{"compound": "zinc-blende indium phosphide", "space_group": "F4̄3m", "system": "Cᵢ defect, charge state +2, free-carrier scattering neglected, defect concentration 1 × 10²⁰ cm⁻³, T = 300 K, RTA", "method": "PBEsol (partly with r2SCAN force constants) + T-matrix and Boltzmann transport", "remark": "the same calculation in r2SCAN missed its lab check on dopants that give free carriers; the defect's scattering is probably a little low; from a small supercell, whose images affect the defect strongly", "phonon frequency (below which 50% of the heat is carried) [THz]": 0.76, "phonon mean free path (below which 50% of the heat is carried) [nm]": 200}
{"compound": "gaseous WO2Et2", "system": "name: diethyldioxotungsten", "method": "G0W0@ωB97X-D3(BJ)//ωB97X-D3(BJ)", "remark": "not checked against measurements", "binding energy of occupied level 1 (counted from the highest, with levels of like energy grouped) [eV]": 10.3, "binding energy of occupied level 2 (counted from the highest, with levels of like energy grouped) [eV]": 10.9, "binding energy of occupied level 3 (counted from the highest, with levels of like energy grouped) [eV]": 11.1, "binding energy of occupied level 4 (counted from the highest, with levels of like energy grouped) [eV]": 12.2, "binding energy of occupied level 5 (counted from the highest, with levels of like energy grouped) [eV]": 12.5, "binding energy of occupied level 6 (counted from the highest, with levels of like energy grouped) [eV]": 13.2}
{"compound": "bond-breaking step SiH₃SiH₂SiH₂* → SiH₂SiH₂* + SiH₃* on the Mo/Si-terminated (110) slab of tetragonal MoSi₂", "method": "r2SCAN+rVV10//rev-vdW-DF2", "remark": "the same calculation in rev-vdW-DF2 missed its lab check; a bond is so stretched that an adsorbate may be little more than its pieces", "activation barrier from the adsorbed reactant [eV]": 0.53}
{"compound": "amorphous In-Zn mixed oxide with a molar In-to-Zn ratio of 1:3", "system": "Zn atom (bonded to 4 O at 1.90 to 2.03 Å) (the 4th highest in coupling of 4 such), defect-free quenched configuration #5", "method": "LAK on r2SCAN geometries", "remark": "such values missed their lab check; a learned potential made the glass", "quadrupole coupling C_Q of ⁶⁷Zn [MHz]": -22.9}
{"compound": "the reaction NiCp(NO)* → Ni(Cp)* + NO* on Ni/Si-terminated NiSi(111) precovered with 2.6 N(CH3)2 per nm²", "system": "1.16 nm² cell", "method": "optB88-vdW//rev-vdW-DF2", "remark": "the same calculation in rev-vdW-DF2 missed its lab check on clean surfaces' barriers; the layer rearranges into a higher form than its reference, and a lower one may exist; an adsorbed state may be short-lived", "activation barrier from the adsorbed reactant [eV]": 0.73}
{"compound": "a-In-W-O (In:W = 14:1) containing an H_i defect", "system": "156-atom supercell, sample 3", "method": "HSE06 + transition-state theory with r2SCAN prefactors", "remark": "a learned potential made the glass; the activation energy is too high, to judge by measurements on In-Ga-Zn oxides", "activation energy of the defect's diffusivity (charge +1, 100 to 400 °C) [eV]": 1.26, "log10 of the diffusivity's Arrhenius prefactor in cm²/s (charge +1, 100 to 400 °C)": -2.0}
{"compound": "TaC (tantalum carbide)", "space_group": "Fm3̄m", "system": "tensile axis ∥ [111], all other σij = 0", "method": "r2SCAN", "remark": "past the first instability in r2SCAN", "strain energy (at 12.5% tensile strain) [meV/atom]": 232.4, "strain energy (at 15% tensile strain) [meV/atom]": 325.5, "strain energy (at 17.5% tensile strain) [meV/atom]": 430.3, "strain energy (at 20% tensile strain) [meV/atom]": 545.3, "strain energy (at 22.5% tensile strain) [meV/atom]": 668.9, "strain energy (at 25% tensile strain) [meV/atom]": 799.5}
{"compound": "Al6Re", "space_group": "Cmcm", "system": "interstitial O next to a vacancy of Al, vacancy on the 8g Al site, in a hole beside the vacant site", "method": "RPBE + defect scattering theory", "remark": "not checked against measurements; only the initial slope, as a whole at.% may add far less", "residual resistivity in the dilute limit (averaged over directions) [μΩ cm per at.%]": 65.8}